First-principles data

[DFT-r2SCAN] Co₂Al₃ in No. 139: maximum spin moment within an atomic sphere = 0.85 Bohr magnetons
[r2SCAN+U] Mn3Si3O10 in C2/c: maximum spin moment within an atomic sphere = 4.22 Bohr magnetons, mean spin-splitting energy over the uppermost 1 eV of the occupied bands = 0.009 eV, average spin splitting within 1 eV above the conduction band minimum = 0.009 eV, energy of the lowest competing magnetic order relative to the lowest altermagnetic order = -0.1 meV per magnetic atom
[r2SCAN+U] CaFeO2 in P-421m: maximum spin moment within an atomic sphere = 3.35 Bohr magnetons, energy of the lowest competing magnetic order relative to the lowest altermagnetic order = -14 meV per magnetic atom
[r2SCAN+U] ZnNiGeO₄ in No. 91: maximum spin moment within an atomic sphere = 1.68 Bohr magnetons, energy of the lowest competing magnetic order relative to the lowest altermagnetic order = -6.2 meV per magnetic atom
[DFT-r2SCAN] FeRh2Ir9 in P4/mmm: maximum spin moment within an atomic sphere = 3.19 Bohr magnetons
[r2SCAN+U+rVV10] NiMnCl₄ in No. 10: maximum spin moment within an atomic sphere = 4.48 Bohr magnetons
[DFT-r2SCAN] CaLaY₂Fe in No. 123: maximum spin moment within an atomic sphere = 1.51 Bohr magnetons
[DFT-r2SCAN] VFeCo4Ga2 in R-3m: maximum spin moment within an atomic sphere = 3.08 Bohr magnetons
[DFT-r2SCAN] Sc2Cr4Ge3C3 in C2/c: maximum spin moment within an atomic sphere = 1.71 Bohr magnetons, energy of the lowest competing magnetic order relative to the lowest altermagnetic order = -97 meV per magnetic atom
[DFT-r2SCAN] UGeTe in No. 139: maximum spin moment within an atomic sphere = 2.21 Bohr magnetons [measured: ordered moment 1.5 μB (UGeTe type, for U)]
[DFT-r2SCAN] Sc₂VGaN in No. 123: maximum spin moment within an atomic sphere = 1.57 Bohr magnetons
[DFT-r2SCAN] L21 Fe₂TiSn: maximum spin moment within an atomic sphere = 2.19 Bohr magnetons
[r2SCAN+U] MnO(SeO₄) in No. 15: maximum spin moment within an atomic sphere = 2.31 Bohr magnetons, mean spin-splitting energy over the uppermost 1 eV of the occupied bands = 0.045 eV, average spin splitting within 1 eV above the conduction band minimum = 0.25 eV, energy of the lowest competing magnetic order relative to the lowest altermagnetic order = 0.3 meV per magnetic atom
[r2SCAN+U] CoTi(PO₄)₂ in No. 2: maximum spin moment within an atomic sphere = 2.58 Bohr magnetons
[r2SCAN+rVV10] Fr₂USe₃ in No. 63: maximum spin moment within an atomic sphere = 1.89 Bohr magnetons
[DFT-r2SCAN] V4Fe5Zn in P4/mmm: maximum spin moment within an atomic sphere = 2.53 Bohr magnetons
[DFT-r2SCAN] TiNb3S6 in P6322: maximum spin moment within an atomic sphere = 0.77 Bohr magnetons, energy of the lowest competing magnetic order relative to the lowest altermagnetic order = -119 meV per magnetic atom
[DFT-r2SCAN] MnGaAl3 in Imma: maximum spin moment within an atomic sphere = 2.29 Bohr magnetons
[r2SCAN+rVV10] CsLiMnSe2 in I-4m2: maximum spin moment within an atomic sphere = 4.20 Bohr magnetons
[DFT-r2SCAN] TlMnVS₃ in No. 63: maximum spin moment within an atomic sphere = 3.65 Bohr magnetons, energy of the lowest competing magnetic order relative to the lowest altermagnetic order = -105 meV per magnetic atom
[DFT-r2SCAN] Sc₃P in No. 63: maximum spin moment within an atomic sphere = 0.28 Bohr magnetons
[DFT-r2SCAN] MnCoPtZn in No. 216: maximum spin moment within an atomic sphere = 3.79 Bohr magnetons
[r2SCAN+U] FeSnSbO₆ in No. 102: maximum spin moment within an atomic sphere = 4.06 Bohr magnetons, energy of the lowest competing magnetic order relative to the lowest altermagnetic order = -8.4 meV per magnetic atom
[DFT-r2SCAN] Cm₃NbO₇ in No. 63: maximum spin moment within an atomic sphere = 6.43 Bohr magnetons, mean spin-splitting energy over the uppermost 1 eV of the occupied bands = 0.008 eV, average spin splitting within 1 eV above the conduction band minimum = 0.003 eV, energy of the lowest competing magnetic order relative to the lowest altermagnetic order = 0.4 meV per magnetic atom
[DFT-r2SCAN] MnZn₁₃ in No. 12: maximum spin moment within an atomic sphere = 2.88 Bohr magnetons
[DFT-r2SCAN] Pd2VTe4 in C2/m: maximum spin moment within an atomic sphere = 2.04 Bohr magnetons
[DFT-r2SCAN] Ca₂YRuO₆ in No. 7: maximum spin moment within an atomic sphere = 1.60 Bohr magnetons, energy of the lowest competing magnetic order relative to the lowest altermagnetic order = -0.6 meV per magnetic atom
[r2SCAN+U] Sr₃LaCo₄O₁₂ in No. 6: maximum spin moment within an atomic sphere = 0.98 Bohr magnetons
[DFT-r2SCAN] Ra₄YIr₃O₁₂ in No. 166: maximum spin moment within an atomic sphere = 0.46 Bohr magnetons
[r2SCAN+U] Sr₂EuCu₂RuO₈ in No. 123: maximum spin moment within an atomic sphere = 6.03 Bohr magnetons
[DFT-r2SCAN] FeCuAl₂ in No. 123: maximum spin moment within an atomic sphere = 1.95 Bohr magnetons
[DFT-r2SCAN] Ni₂Pt₆Sn in No. 12: maximum spin moment within an atomic sphere = 0.93 Bohr magnetons